We ran DFT-r2SCAN on Zn2Sn2P3Sb (space group P1) and found that its cell parameter a is 5.812 Å, its b lattice parameter is 5.822 Å, its cell length c is 7.114 Å, its D<sub>calc</sub> is 4.925 g/cc, its mean nearest-neighbour distance is 2.448 Å and its mean bond length at the P site for 4-fold coordination is 2.470 Å.
When Si substituting for Al (site 1 of 2) in Al2B4N5As (space group Cm) (1 in 8) is calculated with DFT-r2SCAN, the cell parameter a is 15.01 Å, the b lattice parameter is 2.880 Å, the cell length c is 4.999 Å, the average distance from the impurity site to the 4 nearest atoms is 1.747 Å and the relative change in mean atomic volume is -0.457 %.
We ran DFT-r2SCAN on the Zr<sub>Sc</sub> defect in Cl<sub>5</sub>Cs<sub>2</sub>Sc (space group P4/mmm) (1-in-4 replacement) and found that its cell parameter a is 7.505 Å, its cell length c is 5.054 Å, its average distance from the impurity site to the 6 nearest atoms is 2.526 Å and its relative change in mean atomic volume is 0.317 %.
When Si substituting for Al in TaFe2Al (space group P4/mmm) (1 in 8) is calculated with DFT-r2SCAN, the cell parameter a is 4.101 Å, the cell length c is 2.998 Å, the average distance from the impurity site to the 8 nearest atoms is 2.503 Å and the relative change in mean atomic volume is -0.579 %.